Simulation summary

[DFT-r2SCAN] wurtzite AlN, (V(Al) + Zr(Al)) complex, charge -2, atom: Zr with 5 N at 1.93 to 2.48 Å, part of the defect: QTAIM atomic charge of Zr in the ground state = 2.28 e
[r2SCAN on r2SCAN+rVV10 geometries] hydroxylated (-111) surface of monoclinic ZrO2 with 4.5 bridging OH groups per nm², surface Zr atom (bonded to 6 O, and to N of the adsorbate; 1.6 Å below the adsorbate-free surface's top heavy atom) beside intact adsorbed SiH2(NHtBu)2, areal coverage of 0.75 per square nanometer (remark: a bond of the surface opens): atoms-in-molecules (AIM) charge on Zr in the ground state = 2.63 e, Bader atomic charge q(Zr) in the core-hole final state, hole charge counted = 2.67 e
[r2SCAN+rVV10] one Zr atom on a perfect GaSe monolayer without a substrate, adsorbed state, relaxed (remark: the atom pulls one of the sheet's from its place): Bader charge on the Zr atom = 1.75 e, m_Hirshfeld(Zr) = 0.00 Bohr magnetons, total magnetic moment = 0.0 Bohr magnetons, d_min(Zr–Se) = 2.50 Å, d_min(Zr–Ga) = 2.65 Å